Calculated properties

Within r2SCAN, W₆Nb₅Ta₃ (Amm2) is found to have an average distance d_avg from Nb to the 14 nearest atoms of 3.001 Å.